compound; space group; method; remark; net magnetization [μB/atom]
Ca₄SbBr₅; Cmmm; r2SCAN+rVV10; -; 0.00
strontium tantalum niobium oxide Sr₂TaNb₄O₉; P4/mmm; r2SCAN+rVV10; -; 0.00
ZnHf₄C₂N; R3̄m; r2SCAN; -; 0.00
Ho3Pt4; R-3; r2SCAN; 4f moments left out; 0.00